fluorine substituting for oxygen in amorphous indium gallium zinc oxide (In:Ga:Zn = 2:1:1), at an O site originally bonded to Ga at 1.87 Å, In at 2.10 Å, In at 2.25 Å
functional: HISS
remark: a learned potential made the glass; not checked against measurements; one site in one model
Fermi level, counted upwards from the conduction band minimum, at which the ion takes two electrons and parts into a neutral O vacancy and a distant ion (charge +1): 0.57 eV

F on O's site in amorphous InGaZnO4 (cooled at 270 K/ps), at an O site originally bonded to Zn at 1.89 Å, Zn at 1.95 Å, Zn at 2.10 Å, In at 2.17 Å
functional: r2SCAN
remark: a learned potential made the glass; not checked against measurements; one site in one model
Fermi level, counted upwards from the conduction band minimum, at which the ion takes two electrons and parts into a neutral O vacancy and a distant ion (charge +1): 0.54 eV